r2SCAN, harmonic predicts that Mg2S4TeZn3 (I-4m2) has a minimum optical phonon frequency at q = 0 (r2SCAN, imaginary given as negative) of 45 1/cm, an ω_max(Γ) (r2SCAN, no LO-TO splitting) of 387 1/cm, a lowest cell-doubling phonon frequency (r2SCAN, negative if imaginary) of 20 1/cm, a maximum phonon wavenumber at the r2SCAN level of 387 1/cm, a r2SCAN phonon frequency averaged over all modes of 205 1/cm and an edge wavenumber ratio ν_high/ν_low for the first gap in the r2SCAN lattice vibration spectrum (1 in the absence of a gap) of 1. r2SCAN, harmonic gives BiLi3S3 (R-3) a minimum optical phonon frequency at q = 0 (r2SCAN, imaginary given as negative) of 49 1/cm, an ω_max(Γ) (r2SCAN, no LO-TO splitting) of 388 1/cm, a lowest cell-doubling phonon frequency (r2SCAN, negative if imaginary) of 38 1/cm, a frequency of the most unstable phonon mode from r2SCAN (negative, or 0 if all modes are stable) of 0 1/cm, a maximum phonon wavenumber at the r2SCAN level of 422 1/cm and a r2SCAN phonon frequency averaged over all modes of 228 1/cm.